strontium iridium zinc hydride Sr2IrZnH (space group R3m) | rev-vdW-DF2 | crystallographic density Dx 5.80 g/cm^3 | total density of states (TDOS) at EF 0.147 per eV per atom
Zr5Sb3 (space group P63/mcm) | r2SCAN | elongation of the equilibrium morphology 1 | particle flatness (Wulff model) 1.13 | percentage area of the main crystallographic form in the equilibrium habit 31 % | ⟨γ⟩_Wulff 1.217 J/m^2 | E_form (5 nm NP) -0.555 eV atom⁻¹ | sphericity of the equilibrium crystal shape 0.96